Computed values

We ran DFT-HSE06 on a (010)-cut slab of MnPdTe4 (~8 Å thick ({11-20} of the parent hexagonal lattice), outermost Mn replaced by Cd) and found that its N(E) within ~0.2 eV of EF is 0.377 states/eV per atom and its largest local magnetic moment (spin contribution) is 3.709 μ_B. When a (100)-oriented surface of ZrMo4 (I4/m) (14.3-Å-thick slab) is calculated with r²SCAN+rVV10, the N(E) within ~0.2 eV of EF is 0.752 states/eV per atom.